First-principles data

Task: estimate the r²SCAN result for tetragonal Mn4NiIr [P4/mmm].
Answer: bulk elastic modulus 129 GPa

Task: estimate the r²SCAN result for NbCrPt5 [Amm2].
Answer: highest magnetic moment on any atom 3.04 μB, volume magnetization μ0M 0.00 T, abs((N_↑ − N_↓)/(N_↑ + N_↓)) at EF 2 % and FM stabilisation energy against the most favourable competing order -364 meV per magnetic atom

Q: What does r²SCAN give for monoclinic Cu2NbO3 [C2/m]?
A: The mean atomic volume is 12.2 Å3/atom.

Task: estimate the r²SCAN result for the (11-20) face of trigonal CrRu3Al2 [P-3m1].
Answer: E_vac − EF 4.79 eV

Q: What does r²SCAN give for cubic Cu2Be [Fm-3m]?
A: The density ρ is 7.22 g cm⁻³, the energy above the lowest-energy combination of other phases is 79 meV/atom, the cohesive energy is 3.86 eV per atom and the Fermi-level density of states is 0.23 per eV per atom.

Q: What does r2SCAN+D4 give for trigonal Li2HgGaGeSb [P3m1]?
A: The mean atomic volume is 20.5 Å3/atom.

Q: What does r²SCAN give for rhombohedral Zr2Ta2C3 [R-3m] (non-spin-polarized)?
A: The formation energy from the elements is -0.87 eV per atom.

Q: What does r²SCAN give for cubic BaO [I-43d]?
A: The density ρ is 5.14 g cm⁻³, the energy above the lowest-energy combination of other phases is 200 meV/atom and the cohesive energy is 5.00 eV per atom.
In the lab, BaO (Fm-3m) shows a cohesive energy of 235 kcal/mol (six-coordinate structure). In the lab, BaO (halite, Fm-3m) shows a density of 6.09 g/cm³ (calculated from molar volume).

Task: estimate the r2SCAN+rVV10 result for Bi2Cu2O5 [P42/m].
Answer: net spin moment 0.00 μB per atom

Q: What does PBEsol give for NiMnN2 [I-42d]?
A: The mean atomic volume is 9.5 Å3/atom.

Task: estimate the r²SCAN result for tetragonal HfMoMn4Al2 [P4/mmm].
Answer: net spin moment 1.39 μB per atom

Q: What does r²SCAN give for the (2 1 0) face of orthorhombic WFeB [Pnma]?
A: The surface energy per unit area is 3.10 J m⁻².